[r²SCAN] NiPtZn₂ (P4/mmm): ε_1 at 633 nm = -7.1, imaginary part of the dielectric constant at a wavelength of 633 nm = 17
[r²SCAN] K₄CaPu₃O₁₂ (Im-3m): energy above the convex hull = 0.0 meV per atom, energy of cohesion = 5.13 eV/atom, mass density = 6.05 g cm⁻³, formation energy per atom including spin-orbit coupling = -2.734 eV/atom
[r²SCAN] Gd₂CBr (P6₃/mmc): unscreened free-carrier plasma energy ħω_p = 2.30 eV, minimum unscreened ħω_p over polarizations = 1.20 eV, lowest-energy plasmon = 15.81 eV, α_s (opaque sample) = 67 %, T_lum (film thickness 10 nm) = 65 %, spectral width of the hyperbolic regime = 0.00 eV
[r2SCAN+rVV10] Y₅BiTe₄ (I4/mmm) (remark: metallic, and in good metals electrons carry most of the heat): Pugh ratio (K/G) = 2.34, longitudinal speed of sound = 3.99 km s⁻¹, transverse speed of sound = 2.08 km s⁻¹, Debye-averaged speed of sound = 2.33 km s⁻¹, Debye temp. = 224 K, amorphous limit of the lattice thermal conductivity = 0.48 W/m·K